Simulation summary

scalar-relativistic r2SCAN predicts that a free pair of neutral lanthanum and osmium atoms (lowest state identified, spin-unrestricted SCF) has an expectation value of S² (0.9 Å apart) of 0.78, an expectation value of S² (1 Å apart) of 0.76, an expectation value of S² (1.1 Å apart) of 0.76, an expectation value of S² (1.2 Å apart) of 0.76, an expectation value of S² (1.3 Å apart) of 0.75 and an expectation value of S² (1.4 Å apart) of 0.75.